Calculated properties

According to r2SCAN+rVV10, Ba3Ge2SiO9 (C2/c) has a ρ of 4.57 g/cm3 and a crystal binding energy relative to isolated atoms of 5.80 eV per atom.